DFT results

Q: What does rVV10 give for Ni2BrCl3 in P1 (P1 order with 50% unlike pairs) (remark: doubtful: it relaxed to a cell whose proportions differ from the given one's by over 8%)?
A: The calculated band gap is 0.00 eV.

Q: What does rev-vdW-DF2 give for Ti5Se6 in R-3m?
A: The formation energy is -0.99 eV/atom.

Task: estimate the DFT-r2SCAN result for NbCoCu4 in F-43m (remark: doubtful: a missing or small moment may come from starting with too little spin, or none).
Answer: density 9.162 g/cm³, mean distance to the nearest neighbour 2.479 Å, lattice constant a 6.652 Å and mean distance from the Co site to its 16 nearest neighbours 2.787 Å

Task: estimate the DFT-PBEsol result for Mn4CuC2As in P-6m2, No. 187.
Answer: transverse speed of sound in a polycrystal 3.312 km/s and elastic Debye temperature 501.2 K

Task: estimate the DFT-HSE06 result for Ga2Al3AsSb4 in Cm (-1% uniaxial strain along [010]).
Answer: calculated band gap 1.12 eV

Task: estimate the DFT-r2SCAN result for CdMg7S6Se2 in P3m1, No. 156 (+2% biaxial strain in the (0001) plane).
Answer: hole mass (harmonic mean over directions) 0.738 m_e, energy relative to the unstrained cell 5.899 meV/atom and mean in-plane stress, positive in tension 2.001 GPa

Q: What does evGW@r²SCAN give for BaSr3O3 in R3m, No. 160?
A: The calculated band gap is 1.08 eV.

When PCl5 (tetragonal, P4/n) is measured, the density is 2.11 g/cm³ (X-ray density, X-ray diffraction).
Q: What does r²SCAN+D3(BJ) give for PCl5 (phosphorus(V) chloride) in P21/c, No. 14?
A: The density is 2.067 g/cm³, the mean distance to the nearest neighbour is 2.064 Å, the lattice constant a is 10.18 Å, the lattice constant b is 11.32 Å, the lattice constant c is 11.62 Å and the β of the conventional cell is 90.59 °.